Computed values

formula; space group; theory; ΔEf [eV per atom]
TaLaSr2O6; Pc; r2SCAN meta-GGA; -3.38
Th5N4H8; P-1; r2SCAN meta-GGA; -1.18